Computed values

Formula  Space group  System  measured  Theory  Remark  Result
tetragonal CoCu2Ti  P4mm, tetragonal  -  -  PET-OMat-S (machine-learned potential)  -  lowest zone-center optical phonon frequency (negative if imaginary) 151.9 cm-1
cubic MnSi2  Fm-3m, cubic  -  -  revPBE  doubtful: it includes the strain energy of another functional's geometry  relative total energy (I4/mcm phase taken as zero) 163.8 meV atom⁻¹
Ti2Ta2Ru5Ni  P4mm  on the lattice of Ti2Ta2Co5Ni  -  DFT-PBEsol  -  mean nearest-neighbour distance 2.522 Å; average Ru-site bond length (first coordination sphere) 2.694 Å
NiAs-type MgTe  P63/mmc, hexagonal  +2% biaxial strain in the (10-10) plane, other dimensions held  unstrained MgTe (phase not stated): band gap = 3.49 eV  HSE06@PBE  -  computed band gap 1.5 eV
hexagonal ZrTa8AlC6  P-6m2, hexagonal  -  -  MACE-MPA-0 (machine-learned potential)  -  V/N 13 Å3/atom
rhombohedral Si6C  R3m, rhombohedral  -0.75% uniaxial strain along [11-20]  -  DFT-PBEsol  -  V/N 17 Å3/atom
Y2TaNbO8  P2  +3% uniaxial strain along [010]  -  DFT-PBE  -  hole effective mass m_h* harmonically averaged over directions 2.148 m_e; E_strained − E_unstrained 3.429 meV atom⁻¹; σ_uniaxial (tensile > 0) 2.902 GPa
rhombohedral ordered Ta0.25Nb0.75Co2  R3m, rhombohedral  -2% biaxial strain in the (0001) plane  -  DFT-PBE  -  average DOS within approximately ±0.4 eV of the Fermi level 1.512 states/eV per atom; spin polarization near E_F -1.48 %; largest local spin magnetic moment μ_spin 0.081 μ_B; average in-plane stress (tensile positive) -9.933 GPa
PtNi3Si4  R3  -  -  DFT-r2SCAN  -  average DOS within approximately ±0.2 eV of the Fermi level 0.365 states/eV per atom
CoNiSi4  P4/mmm  -1% uniaxial strain along [001]  -  GFN1-xTB (tight binding)  -  E_strained − E_unstrained 0.262 meV atom⁻¹; σ_uniaxial (tensile > 0) -0.684 GPa
cubic perovskite RbCaBr3  -  -  -  DFT-PBEsol  -  calculated density 3.408 g/cm^3; mean nearest-neighbour distance 3.045 Å; a-axis lattice constant 5.625 Å; average distance from the Ca site to its 6 nearest neighbors 2.812 Å
rhombohedral GeCr2SiSe6  R3, rhombohedral  -  -  revPBE  -  electron effective mass 0.49 m_e
ScHfMo2Ga2  Amm2  +1.5% uniaxial strain along [010]  -  DFT-PBEsol  doubtful: the average over energy may be far from the value at the Fermi level itself, and can even change the other way  average DOS within approximately ±0.4 eV of the Fermi level 0.721 states/eV per atom
orthorhombic SrCaSi  Pnma, orthorhombic  -1% biaxial strain in the (001) plane  -  DFT-r2SCAN  -  computed minimum vertical band gap 0.653 eV
rhombohedral ordered Ge0.125Si0.875C  R3m, rhombohedral  +0.8% biaxial strain in the (0001) plane  -  DFT-r2SCAN  -  electron effective mass 0.45 m_e
tetragonal BaInP  I41md, tetragonal  at 1.5 GPa  -  DFT-PBEsol  -  V/N 28 Å3/atom
CsCl-type ScAl  -  -  -  MACE-MPA-0 (machine-learned potential)  -  V/N 20 Å3/atom
trigonal NbCrN2  P3m1, trigonal  -  -  DFT-PBEsol  -  calculated density 6.298 g/cm^3; mean nearest-neighbour distance 1.907 Å; a-axis lattice constant 3.124 Å; lattice parameter c 5.395 Å; average distance from the Cr site to its 4 nearest neighbors 1.865 Å
GeSi3O8  C2/m  +1.5% biaxial strain in the (100) plane  -  DFT-PBE  doubtful  E_strained − E_unstrained 5.805 meV atom⁻¹
monoclinic Hf2TaNbC4  C2/m, monoclinic  +3% biaxial strain in the (001) plane  -  DFT-r2SCAN  -  average DOS within approximately ±0.2 eV of the Fermi level 0.299 states/eV per atom; E_strained − E_unstrained 39.78 meV atom⁻¹; average in-plane stress (tensile positive) 17.14 GPa
hexagonal ordered Ta0.5Nb0.5C  P-6m2, hexagonal  -  -  DFT-PBE  -  a-axis lattice constant 3.712 Å; lattice parameter c 4.426 Å; calculated density 9.364 g/cm^3; mean nearest-neighbour distance 2.143 Å
cubic NaCsGeBr6  F-43m, cubic  -  -  DFT-PBEsol  doubtful: the gap is so narrow that the bands may be inverted  hole effective mass m_h* harmonically averaged over directions 1.355 m_e
trigonal La2YAl3O9  P-3m1, trigonal  -0.8% uniaxial strain along [11-20]  -  DFT-PBE  -  electron effective mass 0.54 m_e
orthorhombic Li3FeN2  Ibam, orthorhombic  -2.4% uniaxial strain along [010]  -  DFT-PBEsol  -  largest N–ligand distance in the first coordination shell 2.113 Å; mean transverse strain ε_trans 0.191 %